Calculated properties

La$_6$IrZn$_5$ in Cmmm, #65, 193Ir Mössbauer parameters | r²SCAN | nuclear quadrupole splitting of Ir: -1.38 mm/s | EFG V$_{zz}$ (Ir): -7.88 ×10²¹ V/m² | EFG asymmetry parameter η at the Ir site: 0.95